Computed values

orthorhombic KAuO2 (011)/hexagonal MoTe2 (0001) stack by r2SCAN+rVV10 with HSE06 band edges → valence band offset of KAuO2 with respect to MoTe2 -0.980 eV, conduction band offset of KAuO2 with respect to MoTe2 0.711 eV
tetragonal Sn (100)/tetragonal Ta4N5 (001) by r2SCAN+rVV10 → separation work 1.29 J/m^2, shortest nearest-neighbour distance across the interface 2.99 Å, contact potential difference (CPD) 1.21 eV
monoclinic NbAs2 (001)/rhombohedral MoS2 (0001) by r2SCAN+rVV10 → shortest nearest-neighbour distance across the interface 2.43 Å, interface dipole barrier -0.770 eV
Ge0.875Sn0.125/Si0.71875Ge0.1875Sn0.09375 on Ge0.9Sn0.1(001) by HSE06 + SOC → conduction band offset of Si0.71875Ge0.1875Sn0.09375 with respect to Ge0.875Sn0.125 -0.275 eV, valence band offset of Ge0.875Sn0.125 with respect to Si0.71875Ge0.1875Sn0.09375 0.386 eV, computed bandgap of Ge0.875Sn0.125 0.280 eV
ZnSe/Hg0.125Zn0.25Mg0.625S heterojunction, pseudomorphic on GaAs(001) by HSE06 + SOC → conduction band offset of Hg0.125Zn0.25Mg0.625S with respect to ZnSe -0.0868 eV, valence band offset of ZnSe with respect to Hg0.125Zn0.25Mg0.625S 0.972 eV, computed bandgap of ZnSe 2.32 eV, computed bandgap of Hg0.125Zn0.25Mg0.625S 3.20 eV
tetragonal Ta2B (101)/orthorhombic Tl2BeF4 (001) by r2SCAN+rVV10 → shortest nearest-neighbour distance across the interface 2.10 Å, interface dipole barrier 0.0517 eV
tetragonal SnO2 (100)/orthorhombic PtO2 (110) stack by r2SCAN+rVV10 with HSE06 band edges → valence band offset of SnO2 with respect to PtO2 -0.798 eV, conduction band offset of SnO2 with respect to PtO2 -0.0581 eV
TiSi2 (010) (Cmcm)/cubic CsHgF3 (100) contact by r2SCAN+rVV10 with HSE06 band edges (remark: this method failed a lab check: a barrier's change between two metals on one substrate) → electron injection barrier -0.0918 eV, hole injection barrier 2.42 eV
ZnH4C4O4 (zinc succinate) (C2/c) by r2SCAN+rVV10 → bulk elastic modulus 25 GPa
cubic KCl (110)/orthorhombic Sc2S3 (001) stack, fit 2 by r2SCAN+rVV10 with HSE06 band edges → valence band offset of KCl with respect to Sc2S3 -2.30 eV, conduction band offset of KCl with respect to Sc2S3 2.37 eV
cubic ScF3 (110)/cubic BaSnO3 (100), fit 3 by r2SCAN+rVV10 → separation work 0.883 J/m^2, shortest nearest-neighbour distance across the interface 2.02 Å, interface dipole barrier 2.75 eV
R32 Ni3Se2(10-11) on I4/mmm Ba3In2O6(001) by r2SCAN+rVV10 → shortest nearest-neighbour distance across the interface 2.02 Å, interface dipole barrier 1.73 eV
KNbF6 (potassium hexafluoroniobate) (P4_2/mcm), start: r²SCAN, carriers: electrons by G0W0@r2SCAN (remark: or more) → maximum eigenvalue of the G0W0 electron effective mass tensor 50 m0
Os (0001)/LaAlO3 (11−20) by r2SCAN+rVV10 with HSE06 band edges → electron injection barrier 1.93 eV
tetragonal BaZrN2 (001)/tetragonal HfO2 (001) by r2SCAN+rVV10 → separation work 0.532 J/m^2, shortest nearest-neighbour distance across the interface 2.85 Å, interface dipole barrier -1.82 eV
tetragonal Mo5Si3 (100)/tetragonal W5Si3 (100), fit 3 by r2SCAN+rVV10 → separation work 5.72 J/m^2, shortest nearest-neighbour distance across the interface 2.51 Å, contact potential difference (CPD) -0.258 eV